HISS predicts that NaLa2TaO6 (P21/c) (+3% [100] uniaxial strain, lateral dimensions fixed) has a computed VBM–CBM gap of 6.48 eV.